DFT results

| crystal | system | method | remark | C 1s BE (vs. E_vac of the adsorbate-free surface, one-point calibration to experiment) [eV] |
|---|---|---|---|---|
| bare monoclinic HfO2(-111) | C atom (bonded to H, 2 C and Pt; one of 4 alike) of intact adsorbed Pt(MeCp)Me3, coverage 0.76 per nm² | r2SCAN ΔSCF on r2SCAN+rVV10 geometries | its lab check passed, but had no case like this | 290.09 |
| bare β-Si3N4(0001) | C atom (in C4F5; bonded to 2 F and 2 C) of reacted octafluorocyclobutane (split into C4F5 (on N and Si) and 3 × F (on Si)), coverage 0.67 per nm² | PBEsol ΔSCF on r2SCAN+rVV10 geometries | its lab check passed, but had no case like this; the surface is metastable, as it has a lower form; other products may be lower; less sure, as electrons probably drifted into a level that the hole pulls down | 295.16 |
| α-Al2O3 (0001) (hydroxylated, bridging OH: 15.3 nm⁻²) | C atom (bonded to 3 H and C; one of 2 alike) of intact adsorbed Mg(EtCp)2, at a coverage of 0.73/nm² | r2SCAN ΔSCF on r2SCAN+rVV10 geometries | its lab check passed, but had no case like this; partly dissociated, with a bond stretched by over 18% | 288.18 |
| hydroxylated monoclinic ZrO2(-111), with 4.5 bridging OH per nm² | C atom (bonded to H and 3 F) of intact adsorbed CHF3, coverage 0.75 per nm² | PBEsol ΔSCF on r2SCAN+rVV10 geometries | its lab check passed, but had no case like this; less sure, as electrons probably drifted into a level that the hole pulls down | 297.27 |
| trimethylsilylated α-cristobalite SiO2(101) (2.4 OSiMe3/nm², 2.4 OH/nm²) | C atom (in a molecule with no bond to the surface; bonded to H and 2 N) of intact adsorbed imidazole, at a coverage of 0.61/nm² | r2SCAN ΔSCF on r2SCAN+rVV10 geometries | its lab check passed, but had no case like this; one of several forms of this termination | 291.15 |